When an O atom (bonded to 1 In, 1 Ga and 1 Zn; to 1 In, 1 Ga and 2 Zn without the defect; 3.25 Å from the defect) at interstitial H (charge -1; as a hydroxyl; nearest metals Ga at 2.4 Å, In at 2.6 Å, Zn at 2.9 Å, Ga at 3.1 Å and Ga at 3.3 Å) in amorphous In-Ga-Zn-O (In:Ga:Zn = 1:1:2) is calculated with r²SCAN (remark: such values missed their lab check; a learned potential made the glass; metals trap two of the electrons, and in HSE06 such forms are almost never as stable as charge +1; includes a lasting rearrangement of the glass; the sign means little, as η is near 1), the nuclear quadrupole coupling constant C_Q of ¹⁷O is 4.31 MHz and the quadrupole asymmetry parameter η is 0.99.

When the aqueous cleavage of the Si-O bond of Si(OSiH3)(CH3)2-OSiH3 (a cluster model of a low-k organosilicate) by H3PO4 (3 further explicit waters, etchant at 1 mol/L, direct path with no adduct) is calculated with ωB97M-V/SMD//B3LYP-D4 (remark: this method missed its lab check), the reactant-complex free energy at 25 °C, referenced to the free reactants is 30.4 kJ/mol, the free energy of activation (ΔG‡) measured from the separate reactants for replacing one Si-O bond by a new Si-O bond with 4 hydrogen transfers at 25 °C is 94.0 kJ/mol and the Gibbs free energy change from the separated reactants to the product complex at 25 °C is 21.4 kJ/mol.

When the gas-phase dissociation SnMe3Ph → SnMe3 + Ph is calculated with r2SCAN-D4//ωB97X-D3(BJ) (remark: not checked against measurements), the BDE at 0 K is 3.10 eV.

When an I atom (in H2ISi; bonded to Si, and to Zr of the surface) of reacted SiH2I2 (split into H2ISi (on O and Zr) and I (on Zr)) on clean m-ZrO$_2$($\bar{1}$11) (at a coverage of 0.75/nm²) is calculated with r2SCAN ΔSCF on r2SCAN+rVV10 geometries (remark: not checked against measurements; other products may be lower), the chemical shift ΔE$_b$ of the iodine 3d5/2 binding energy relative to iodine bonded to silicon in SiH$_2$I$_2$ vapour is -1.14 eV, the initial-state contribution to the I 3d5/2 core-level shift relative to I bonded to Si in gas-phase SiH$_2$I$_2$ is 0.05 eV and the final-state contribution to the I 3d5/2 core-level shift relative to I bonded to Si in gas-phase SiH$_2$I$_2$ is -1.19 eV.

When the point defect $\mathrm{Cu_{C}}$ in 4H-SiC [P6$_3$mc, no. 186] (Wyckoff 2a site, 4-fold coordinated by Si, mean neighbour distance 1.89 Å) is calculated with r2SCAN with HSE06 band edges (remark: a further charge may be stable; a charge may not be stable; this method missed its lab check), the lowest stable net charge is -2 e.

When MoCl5 adsorbed on a full inhibitor layer of ethanol (bound by EtOH + OH* → C2H5O* + H2O; 5.4 per nm²), less one molecule per cell, on amorphous Al2O3 with 7.2 OH per nm² (1.11 nm² cell) is calculated with transition-state theory on rev-vdW-DF2//r2SCAN+rVV10 (remark: not checked against measurements; one patch of a glass that a learned potential made; the slab has a lower form; with estimated vibrations), the base-10 logarithm of the rate constant for desorption of the intact molecule in s⁻¹ at 250 °C is 12.6.

When Hf2Ni [I4/mcm] is calculated with r²SCAN, the a-axis lattice constant is 6.375 Å and the lattice constant c is 5.233 Å. As measured, it has a = 6.405, c = 5.252 Å.

We ran r²SCAN on CdTe [F$\bar{4}$3m, no. 216] (under (111)[11$\bar{2}$] shear, all other stress components relaxed) and found that its E$_{strain}$ at shear strain γ = 1.4% is 0.2 meV atom⁻¹, its E$_{strain}$ at shear strain γ = 3.5% is 1.4 meV atom⁻¹, its E$_{strain}$ at shear strain γ = 7% is 5.2 meV atom⁻¹, its E$_{strain}$ at shear strain γ = 10.5% is 11.3 meV atom⁻¹, its E$_{strain}$ at shear strain γ = 14% is 19.3 meV atom⁻¹ and its E$_{strain}$ at shear strain γ = 17.5% is 28.8 meV atom⁻¹.